Calculated properties

DFT (r2SCAN) gives monoclinic SnIn3AlO8 (Cm) a one-third of the trace of the high-frequency dielectric tensor of 3.697 and a directionally averaged long-wavelength refractive index of 1.923.